Calculated properties

Compound; Symmetry; Method; Result
PbGa2Br4; No. 65; DFT-HSE06; theoretical least direct gap 1.89 eV
CeZrF7; No. 4; DFT-HSE06; theoretical least direct gap 4.39 eV
KZnP; No. 194; DFT-HSE06; theoretical least direct gap 1.67 eV
Li5YO4; No. 10; DFT-HSE06; theoretical least direct gap 5.94 eV
half-Heusler LiMgP; No. 216; DFT-HSE06; theoretical least direct gap 3.16 eV
TlMgF3; Pm-3m; DFT-HSE06; "theoretical least direct gap 5.37 eV; theoretical band gap with spin-orbit coupling 5.02 eV"
LiFeF3; No. 36; DFT-HSE06; theoretical least direct gap 4.24 eV
Ba2Sc2O5; Pbam; DFT-HSE06; theoretical least direct gap 4.32 eV
LiSb3O4Cl2; No. 38; DFT-HSE06; theoretical least direct gap 3.52 eV
NaBa3SbO6; No. 167; DFT-HSE06; theoretical least direct gap 4.84 eV
NaGaS2; I-42d; DFT-HSE06; theoretical least direct gap 3.80 eV
K10Co4O9; P1; DFT-HSE06; theoretical least direct gap 2.96 eV